{"compound": "polar orthorhombic (Pca21) ZrO2 with S on 1.56% of the anion sites", "system": "stress-free, Zr32O63S cell, uniform polarization reversal with the polar and spacer layers swapping roles", "method": "r2SCAN+rVV10", "remark": "not checked against measurements", "energy of the reversed state relative to the start, with the dopants left in place [meV per formula unit]": 22.2, "spontaneous polarization (half the charge switched along c) [μC/cm²]": 53.0}
{"compound": "hexagonal BN", "system": "C-H pair (C(B)–H(i)), at the measured lattice, charge +1, spin 1/2, about C3v symmetry, nucleus: N with 3 B at 1.47 Å, 1.79 Å from the atom with the most spin", "method": "r2SCAN on HSE06 geometries", "remark": "this charge is never the stable one; in a test radical the isotropic part was over 25% off the all-electron value", "isotropic ¹⁴N hyperfine coupling a [MHz]": 15.9, "axial ¹⁴N hyperfine coupling b (A∥ = a + 2b) [MHz]": 6.27}
{"compound": "the reaction Ir(CO)2* → Ir(CO)* + CO* on Ir(100)", "method": "rev-vdW-DF2", "remark": "this method missed its lab check; DFT didn't follow the whole path", "activation barrier from the adsorbed reactant [eV]": 0.08}
{"compound": "diamond (C)", "system": "substitutional Cd, charge -1, spin 1/2, about C3v symmetry, nucleus: C with 4 C at 1.49 to 1.56 Å, 1.49 Å from the atom with the most spin, mean of 3 alike", "method": "PBEsol on HSE06 geometries", "remark": "a mean over unlike nuclei or directions", "isotropic ¹³C hyperfine coupling a [MHz]": -10.9, "axial ¹³C hyperfine coupling b (A∥ = a + 2b) [MHz]": 1.05, "net spin on the atom (in its Voronoi cell) [electrons]": 0.006}
{"compound": "polar orthorhombic Pca21 phase of HfO2 with selenium on 1.56% of the anion sites", "system": "mechanically free, Hf32O63Se cell, monodomain, long axis as 1, polarization as 3, sign of P taken from the fluorite reference", "method": "DFT-PBEsol", "remark": "not checked against measurements", "piezoelectric constant e33 [C/m²]": -1.37, "piezoelectric constant e31 [C/m²]": -1.53, "piezoelectric constant e32 [C/m²]": -1.43, "piezoelectric constant e15 [C/m²]": -0.24, "piezoelectric constant e24 [C/m²]": 0.71}
{"compound": "1H-MoS2 monolayer (free-standing) with two nearest-possible S vacancies on opposite faces, plus one F atom", "method": "r2SCAN+rVV10", "remark": "barely checked against measurements", "binding energy (at its deepest site, against the free atom, positive if bound) [eV]": 4.68, "energy relative to ½ F2 (at its deepest site) [eV]": -3.84, "energy relative to an adatom on the pristine sheet (at its deepest site) [eV]": -3.30}
{"compound": "near-interface H-decorated O_C defect in the polar-face SiO2/4H-SiC stack", "system": "4.2 Å inside 4H-SiC from interface 1, SiO2/4H-SiC on the (0001) Si face", "method": "hybrid DFT (HSE06)", "remark": "one site in one model", "net spin moment (charge state 0) [μB]": 1, "largest Hirshfeld spin of one atom, on Si (charge state 0) [μB]": 0.29}
{"compound": "Mo", "space_group": "Im-3m, cubic", "system": "kink in a step parallel to the [-111] direction on the (211) facet, for the molybdenum atom having 7 neighbors in a 3.25 Å radius, on the unreconstructed high-index (15 5 8) face with one kink every 8.1 Å and 10.6 Å wide terraces", "method": "DFT-PBEsol", "outward displacement from the bulk site (normal to the vicinal surface) [Å]": -0.23, "mean change in its bond lengths from the bulk [%]": -3.8, "centre of its occupied d states (relative to the Fermi level) [eV]": -2.12}
{"compound": "gallium nitride GaN", "system": "Al-N pair (Al(Ga)–N(i)), charge +3, C3v symmetry, local vibrational mode: the 4th highest of 6, shared by the defect's Al and N, in a phonon gap", "method": "DFT (r2SCAN)", "remark": "its lab check passed, but had no case like this", "harmonic wavenumber [cm-1]": 459, "harmonic wavenumber (¹⁵N in place of ¹⁴N at the defect's N) [cm-1]": 457}
{"compound": "SiF2I2 adsorbed on Si-terminated ZrSi2(021) (c < a < b)", "method": "RPBE//rev-vdW-DF2", "remark": "the same calculation in rev-vdW-DF2 missed its lab check; some starts fell apart, so it may be short-lived", "adsorption energy (negative if bound) [eV]": 0.26, "formation energy (against HF(g), SiH4(g), HI(g) and H2(g)) [eV]": -3.11}
{"compound": "an O vacancy near the interface of Si4O5N2 on Si(001)", "system": "0.8 Å into the amorphous Si4O5N2 from interface 1, total charge 0, reaction: among the atoms of Si-Si + HF, a step that breaks F-H and forms Si-F and Si-H", "method": "r2SCAN+rVV10", "remark": "one path at one site in one model; a more direct path may be much lower; an end point may not be fully relaxed; may include a change elsewhere in the stack; more than one step, with one saddle converged; not checked against measurements", "energy of the transition state relative to the neutral site alone and HF in the gas [eV]": 0.25}
{"compound": "amorphous indium-gallium oxide (1:5 In:Ga)", "system": "Ga atom (with a share of the trapped electrons; neighbours O at 1.89, 1.91 and 1.94 Å; nearest metal Ga at 2.41 Å; 4.45 Å from the defect) at interstitial H (charge -1; as a hydroxyl; nearest metals Ga at 2.3 Å, Ga at 2.5 Å, Ga at 2.6 Å, Ga at 2.7 Å and Ga at 2.7 Å)", "method": "DFT (r2SCAN)", "remark": "a learned potential made the glass; metals trap two of the electrons, and in HSE06 such forms are almost never as stable as charge +1; includes a lasting rearrangement of the glass", "gain of s electrons in the atom's sphere (relative to the same atom without the defect)": 0.08}
{"compound": "C at an interstitial site near the interface between (0001)-oriented 4H-SiC and its Al2O3 overlayer", "system": "Al2O3/4H-SiC interface 2 (C face, (000-1)), 5.4 Å into the 4H-SiC, bonded to 1 C and 2 Si for q = +2, to 4 Si for q = -2", "method": "hybrid DFT (HSE06)", "remark": "one site in one model; its depth differs with its charge; this method missed its lab check; includes rebonding", "vertical level above valence band of 4H-SiC (charge +2 to +1) [eV]": 1.72, "relaxation energy after the vertical transition (charge +2 to +1) [eV]": 0.88, "vertical level above valence band of 4H-SiC (charge +1 to +2) [eV]": 0.32, "relaxation energy after the vertical transition (charge +1 to +2) [eV]": 0.51, "mass-weighted displacement ΔQ between the charge states (+2/+1) [amu^½ Å]": 15.0}
{"compound": "amorphous indium gallium zinc oxide with an atomic ratio of In:Ga:Zn = 1:3:6", "system": "O atom (bonded to 2 Ga and 1 Zn at 1.89 to 1.94 Å), defect-free, melt-quenched sample 6", "method": "LAK on r2SCAN geometries", "remark": "such values missed their lab check; a learned potential made the glass", "quadrupole coupling C_Q of ¹⁷O [MHz]": 5.24}
{"compound": "WF6 adsorbed on hydroxylated monoclinic ZrO2(001), with 7.5 bridging OH per nm²", "system": "coverage 0.93 per nm², intact", "method": "r2SCAN+rVV10", "remark": "at best metastable, as a reacted form is lower in r2SCAN+rVV10", "net Bader charge on the adsorbate [e]": -0.38, "vacuum level shift on adsorption [eV]": 1.05}
{"compound": "amorphous In-Zn oxide (In:Zn = 1:1)", "system": "In atom (with a share of the trapped electrons; neighbours O at 2.13, 2.15, 2.23 and 2.28 Å; nearest metal Zn at 2.61 Å; 4.44 Å from the defect) at interstitial H (charge -1; as a hydroxyl; nearest metals Zn at 2.3 Å, In at 2.5 Å, Zn at 2.5 Å, Zn at 2.7 Å and In at 3.0 Å)", "method": "LAK on r2SCAN geometries", "remark": "such values missed their lab check, which had only other elements; a learned potential made the glass; it may ionize in a larger cell; metals trap two of the electrons, and in HSE06 such forms are almost never as stable as charge +1; includes a lasting rearrangement of the glass", "quadrupole coupling C_Q of ¹¹⁵In [MHz]": 267, "field-gradient asymmetry η": 0.73}
{"compound": "Co(CO)4(ads) on CoSi2(111) (Si-term., 2.7 N(CH3)2/nm² preadsorbed)", "system": "surface cell area 1.12 nm²", "method": "RPBE//rev-vdW-DF2", "remark": "the same calculation in rev-vdW-DF2 missed its lab check on clean surfaces", "adsorption energy (negative if bound) [eV]": 0.00, "change in adsorption energy from the clean surface (positive if weaker) [eV]": 0.58}
{"compound": "a-SiO2 with 4.1 F atoms/nm²", "system": "etch step (*O)3SiF + HF(g) + NH3(g) → (*O)2SiF2 + *OH + NH3(g) (HF breaking the Si-O back bond, with NH3 as the proton's relay), reacting Si: initial d(Si-F) = 1.56 Å, d(Si-O) = 1.61, 1.62, 1.64 Å, 1.64 Å bond broken, 1.45 nm² supercell", "method": "transition-state theory on HSE06-D3(BJ)//r2SCAN+rVV10 with a ωB97M-V cluster correction", "remark": "r2SCAN+rVV10 missed its lab check on barriers; one patch of a glass that a learned potential made; one site of one small amorphous model; the surface is metastable, as it has a lower form", "log10 of the rate constant of crossing the barrier in s⁻¹ (from the adsorbed state, 25 °C)": 6.8, "log10 of the rate constant of crossing the barrier in s⁻¹ (from the adsorbed state, 250 °C)": 9.5, "log10 of the rate constant of crossing the barrier in s⁻¹ (from the adsorbed state, 600 °C)": 11.0}
{"compound": "the reaction Rh(CH2CHCH2)(CO)2* → Rh(CH2CCH2)(CO)2* + H* on Si-terminated MnP-type RhSi(011) (axes b < a < c) precovered with 20.2 Rh per nm²", "system": "1.58 nm² cell", "method": "harmonic transition-state theory on optB88-vdW//rev-vdW-DF2", "remark": "the same calculation in rev-vdW-DF2 missed its lab check on clean surfaces' barriers; the surface itself rearranges; may be too fast, as any rise to the separated fragments isn't counted", "log10 of the reaction probability per collision from the gas (300 °C)": 0.0}
{"compound": "Cu", "space_group": "Fm-3m, cubic", "system": "cleavage fracture on a (111) plane decorated with Bi_Cu substitutional defects, 1 Bi per 3 primitive in-plane unit cells (planar density 6.03 × 10¹⁴ cm⁻²), electrically neutral cell, fracture plane between layers initially 2.06 Å apart", "method": "RPBE on rescaled r2SCAN geometries", "remark": "the same calculation in r2SCAN missed its lab check; the guests by themselves already part the crystal", "change in the relaxed work of separation per Bi atom (its segregation energy from the crystal to the new surface, negative if it embrittles) [eV]": -1.79, "relative change in the relaxed work of separation (from the pure crystal's) [%]": -73.6}
{"compound": "gas-phase ligand exchange AlH(CH3)2 + Si(CH3)3(N(CH3)2) → AlH(N(CH3)2)(CH3) + Si(CH3)4", "method": "ωB97X-D3(BJ)", "reaction entropy at 298 K and 1 bar [J/(mol K)]": -31.1, "zero-point contribution to the reaction enthalpy [kJ/mol]": 4.9}
{"compound": "amorphous indium-zinc oxide (2:1 In:Zn)", "system": "O atom (bonded to 3 In and 1 Zn; 3.21 Å from the defect) at interstitial H (charge -1; as H on metal; nearest metals In at 1.7 Å, Zn at 1.8 Å, In at 2.1 Å, In at 3.3 Å and In at 3.4 Å)", "method": "HSE06 on r2SCAN geometries", "remark": "such values missed their lab check; a learned potential made the glass; usually not the lowest form at this charge; the sign means little, as η is near 1", "quadrupole coupling C_Q of ¹⁷O [MHz]": -2.37}
{"compound": "NbC", "space_group": "Fm-3m", "system": "Mn migration by the vacancy mechanism, on C's site, paired with a vacancy of C", "method": "DFT (r2SCAN)", "remark": "not checked against measurements; activation energies built on it missed their lab check", "migration barrier (in all three dimensions) [eV]": 2.09, "top of the highest hop in which the guest moves (above the lowest guest-vacancy pair) [eV]": 0.73}
{"compound": "V_O–F complex near the Al2SiO5/GaN(0001) interface", "system": "0.8 Å into amorphous Al2SiO5 from interface 1 (Ga face, (0001), of GaN)", "method": "DFT (r2SCAN)", "remark": "one site in one model; shallow levels aren't counted", "stable charge across the gap of GaN [e]": 1}